Simulation summary

PBE0 predicts that AlSc2N3 (space group #139) has a theoretical minimum direct energy gap of 2.228 eV. PBE gives 6H-silicon carbide (space group #186) a theoretical minimum direct energy gap of 3.132 eV. Experimentally, SiC (3C, F-43m) has a smallest direct gap of 6.0 eV (298 K). HSE06@PBE predicts that yttrium orthoaluminate (space group #167) has a theoretical minimum direct energy gap of 7.088 eV. PBE predicts that anatase TiO2 (space group I41/amd) (at 2 GPa) has a theoretical minimum direct energy gap of 2.402 eV. In experiments on TiO2 (anatase, I41/amd) at ambient pressure, the smallest direct gap is 3.5 eV.